With r2SCAN, we obtain for WSi2C3 (P3m1, No. 156) a resistivity times mean free path, ρλ (along c) of 53.22 10⁻¹⁶ Ω m².
Calculations on α-Mg with LDA (VWN) yield a resistivity times mean free path, ρλ (along c) of 8.322 10⁻¹⁶ Ω m².
With PBEsol, we obtain for CaRu2P2 (I4/mmm, No. 139) a resistivity times mean free path, ρλ (along c) of 13.44 10⁻¹⁶ Ω m².
With PBEsol, we obtain for Pt2Ga3 (P-3m1, No. 164) a resistivity times mean free path, ρλ (along c) of 25.45 10⁻¹⁶ Ω m².
With PBEsol, we obtain for Ru3Mo (P4/mmm, No. 123) (at the lattice parameters of W3Mo) a resistivity times mean free path, ρλ (along c) of 4.544 10⁻¹⁶ Ω m².
Calculations on SrAl4 (I4/mmm) (on the lattice of SrGa4) with PBEsol yield a resistivity times mean free path, ρλ (along c) of 48.06 10⁻¹⁶ Ω m².
With PBEsol, we obtain for LiCd2P2 (I4/mmm) a resistivity times mean free path, ρλ (along c) of 6.865 10⁻¹⁶ Ω m².
With PBEsol, we obtain for Be (P63/mmc, No. 194) ([0001] axis strained uniaxially by +1.2%) a resistivity times mean free path, ρλ (along c) of 27.12 10⁻¹⁶ Ω m², an energy relative to the unstrained cell of 1.385 meV/atom and a uniaxial stress, positive in tension of 4.680 GPa.